{"formula": "Ru(0001), with a quarter layer of O in hcp hollows (2×2)", "case": "C atom (bonded to 3 H and C) of intact adsorbed EtCOOH, coverage 0.99 per nm²", "xc": "r²SCAN ΔSCF on r²SCAN+rVV10 geometries", "remark": "not checked against measurements; the hole is probably overscreened in this small cell", "core-level C 1s binding-energy shift (relative to C bonded to 3 H and C in gaseous EtCOOH, after adding the adsorbate-free surface's work function) [eV]": -0.67, "final-state (screening) part of the C 1s shift (relative to C bonded to 3 H and C in gaseous EtCOOH, after adding the adsorbate-free surface's work function) [eV]": -1.50}
{"formula": "a-Ta2O5 with a surface OH coverage of 4.7 per nm²", "case": "reaction O-H* + Ru(tmm)(CO)3 → O-Ru(CO)3(tmm·H)* (Ru(tmm)(CO)3 = tricarbonyl(trimethylenemethane)ruthenium) at a full inhibitor layer of (dimethylamino)trimethylsilane (bound by SiMe3(NMe2) + H* → SiC3H9* + C2H7N; 3.9 per nm²), less one molecule per cell,, 1.27 nm² surface unit cell", "xc": "ωB97M-V//r²SCAN+rVV10", "remark": "not checked against measurements; one patch of a glass that a learned potential made; the slab has a lower form", "transition-state energy (relative to the separated reactants) [eV]": 1.27, "activation barrier (from the adsorbed state) [eV]": 1.78, "shift of the transition-state energy by the inhibitor (inhibited less uninhibited surface, each at its best site) [eV]": 1.03, "reaction energy (from the separated reactants to the adsorbed products) [eV]": 0.27}
{"formula": "bixbyite In2O3", "sg": "Ia-3", "case": "Ti on In's site next to interstitial O, in its lowest form at each charge", "xc": "DD-r²SCAN", "remark": "not checked against measurements", "relaxation volume (charge +2, Fermi level at the valence band top) [Å³]": 3.1, "relaxation volume (charge +2, Fermi level at the conduction band bottom) [Å³]": 14.5}
{"formula": "β-Si3N4(0001) with 6.0 NH2 and 6.0 NH per nm²", "case": "reaction N-H* + ZrCl4 → N-ZrCl3* + HCl (first ligand exchange), 1.50 nm² cell", "xc": "transition-state theory on HSE06-D3(BJ)//r²SCAN+rVV10", "remark": "r2SCAN+rVV10 missed its lab check on barriers; a higher saddle may lie on the way; other bonds change too; the products lie above the transition state", "log10 of the rate constant of crossing the barrier in s⁻¹ (from the adsorbed state, 100 °C)": -1.3, "log10 of the rate constant of crossing the barrier in s⁻¹ (from the adsorbed state, 200 °C)": 1.8, "log10 of the rate constant of crossing the barrier in s⁻¹ (from the adsorbed state, 300 °C)": 3.8, "log10 of the rate constant of crossing the barrier in s⁻¹ (from the adsorbed state, 400 °C)": 5.2}